1. (101)-oriented α-cristobalite SiO2 with 4.9 single surface silanol groups per square nanometer, etch step (*O)3SiH + HF(g) + H2O(g) → (*O)3SiF + H2(g) + H2O(g) (HF replacing H, with H2O as the proton's relay), lateral cell size: 1.63 nm²: r2SCAN+rVV10 length of the new Si-F bond in the product 1.58 Å
2. β-Si3N4(0001) (OH: 6.0 nm⁻², NH: 6.0 nm⁻²), etch step (*N)2(*NH)Si(OH) + HF(g) → (*N)(*NH)SiF(OH) + *NH (HF breaking the Si-N back bond (to *N), with a neighbouring group of the surface as the proton's relay), lateral cell size: 1.50 nm²: r2SCAN+rVV10 (remark: the surface is metastable, as it has a lower form) length of the new Si-F bond in the product 1.62 Å, length of the new O-H bond in the product 0.97 Å, length of the new N-H bond in the product 1.01 Å